First-principles data

Crystal, Symmetry, System, Method, Remark, Result
InGaZnO4, P2/m, "Li on Zn's site next to Sn on In's site, with its cations ordered, in its lowest form at each charge", HSE06, the pair may not be bound; the supercell may bias an open shell's anisotropy; a charge isn't stable at this strain; not checked against measurements, "Fermi level above EV at which the stable charge state changes between +2 and +1, with -2% biaxial strain in the (001) plane 0.300 eV"
2H-aluminum nitride, -, "Al-site Pd (Pd_Al), in its lowest form at each charge", HSE06, it may have changed its form; not checked against measurements, "Fermi level above EV at which the stable charge state changes between 0 and -1, with -2% biaxial strain in the (001) plane 2.714 eV"
4H-silicon carbide, P63mc, "C–F defect pair (C_Si–F_C), in its lowest form at each charge", HSE06, a charge isn't stable at this strain; not checked against measurements, "Fermi level above EV at which the stable charge state changes between +2 and +1, with -2% biaxial strain in the (001) plane 1.667 eV"
diamond cubic silicon, -, "Bi on a lattice site (Bi_Si), in its lowest form at each charge", HSE06, a charge isn't stable at this strain, "Fermi level above EV at which the stable charge state changes between +1 and 0, with -2% biaxial strain in the (001) plane 0.951 eV; Fermi level above EV at which the stable charge state changes between +1 and 0, with +2% biaxial strain in the (001) plane 0.922 eV; ε(+1/0) − E_VBM under [110] uniaxial stress at -1% strain 1.031 eV; ε(+1/0) − E_VBM under [110] uniaxial stress at +1% strain 1.073 eV"
HfSiO4, I41/amd, "vacancy of O next to a vacancy of O, in its lowest form at each charge", HSE06, its two charges lie on unlike sites or axes; a charge isn't stable at this strain; not checked against measurements, "Fermi level above EV at which the stable charge state changes between +4 and +2, with -2% biaxial strain in the (001) plane 3.297 eV"
diamond-cubic Ge, Fd-3m, "interstitial Zn, in its lowest form at each charge", HSE06, a charge isn't stable at this strain, "Fermi level above EV at which the stable charge state changes between +2 and +1, with -2% biaxial strain in the (001) plane -0.044 eV; Fermi level above EV at which the stable charge state changes between +2 and +1, with +2% biaxial strain in the (001) plane -0.141 eV; ε(+2/+1) − E_VBM under [110] uniaxial stress at -1% strain -0.013 eV"
quartz-type germania, -, "F–vacancy defect pair (F_O–Va_Ge), in its lowest form at each charge", HSE06, the supercell may bias an open shell's anisotropy; its two charges lie on unlike sites or axes; it may have changed its form; not checked against measurements, "Fermi level above EV at which the stable charge state changes between 0 and -1, with -2% biaxial strain in the (001) plane 2.961 eV"
β-gallium(III) oxide, C2/m, "Ga-site Na (Na_Ga), in its lowest form at each charge", HSE06, the supercell may bias an open shell's anisotropy; a charge isn't stable at this strain; not checked against measurements, "Fermi level above EV at which the stable charge state changes between 0 and -1, with -2% biaxial strain in the (001) plane 1.417 eV; ε(0/-1) − E_VBM under [100] uniaxial stress at -1% strain 1.420 eV"
monoclinic ZrO2, P21/c, "Si on Zr's site next to interstitial O, in its lowest form at each charge", HSE06, it may have changed its form; not checked against measurements, "Fermi level above EV at which the stable charge state changes between 0 and -2, with -2% biaxial strain in the (001) plane 2.532 eV"
zincite (zinc oxide), -, "Zn-site Ni (Ni_Zn), in its lowest form at each charge", HSE06, a doubtful electronic state; it may have changed its form; not checked against measurements, "Fermi level above EV at which the stable charge state changes between +1 and 0, with -2% biaxial strain in the (001) plane 0.979 eV"
alpha-gallium nitride, -, "interstitial Ta atom (Ta_i), in its lowest form at each charge", HSE06, the same atoms are lower as another defect; it may have changed its form; not checked against measurements, "Fermi level above EV at which the stable charge state changes between +3 and +2, with -2% biaxial strain in the (001) plane 1.923 eV"
alpha-aluminum oxide, -, "O–O defect pair (O_i–O_i), in its lowest form at each charge", HSE06, the supercell may bias an open shell's anisotropy; a charge isn't stable at this strain; not checked against measurements, "Fermi level above EV at which the stable charge state changes between +2 and +1, with -2% biaxial strain in the (001) plane 0.794 eV"
rhombohedral LAO, R-3c, "vacant O site (Va_O), in its lowest form at each charge", HSE06, "rough, as the host's stress is far from linear; the supercell may bias an open shell's anisotropy; it may have changed its form; not checked against measurements", "Fermi level above EV at which the stable charge state changes between +1 and 0, with -2% biaxial strain in the (001) plane 3.869 eV"